Rh interstitial in a-Al2SiO5, q = +1, mean over supercells
functional: r²SCAN
remark: a learned potential made the glass
Rh Bader charge, initial configuration of migration: 0.59 e
net magnetic moment (spin) before the hop: 1 Bohr magnetons
distance between Rh and the closest neighboring atom in the initial configuration for migration: 2.17 Å
strain energy of the glass in the initial state of migration: 0.64 eV

tantalum(IV) carbide in Fm-3m, #225, Rh_C
functional: r²SCAN
QTAIM atomic charge q(Rh): -1.37 e
Rh magnetic moment: 0 Bohr magnetons
defect relaxation volume: 12.8 Å^3
shortest Rh-Ta interatomic distance: 2.45 Å
shortest Rh-C interatomic distance: 3.18 Å

hafnium(III) nitride in Fm-3m, #225, Rh_N
functional: r²SCAN
QTAIM atomic charge q(Rh): -1.94 e
Rh magnetic moment: 0 Bohr magnetons
defect relaxation volume: 15.3 Å^3
shortest Rh-Hf interatomic distance: 2.44 Å

Rh interstitial in a-La2O3, q = +2, average of the lowest-energy sites of the cells
functional: r²SCAN
remark: a learned potential made the glass
Bader effective charge of Rh, positive for electron loss: 0.78 e
total spin magnetic moment: 1 Bohr magnetons

osmium in P6_3/mmc, #194, vacancy-mediated rhodium diffusion, substituting for Os, as a complex with a vacant Os site
functional: r²SCAN
QTAIM charge of Rh in the ground-state configuration: -0.13 e
m_Rh, lowest-energy state: 0 Bohr magnetons
ΔV_rel (ground state): -4.4 Å^3
shortest Rh-Os distance in the lowest-energy state: 2.67 Å